Calculated properties

crystal & space group & system & functional & remark & average distance between the defect N and its 3 neighbouring O atoms in a supercell of 100 lattice sites sampled at a single k-point [Å] \\
\hline
θ-Al2O3 & C2/m & defect pair of the Al vacancy and N on the O site, O site with CN = 3, q = +4, Cs defect geometry & PBEsol at r2SCAN's lattice & the structure may be metastable in r2SCAN & 1.257 \\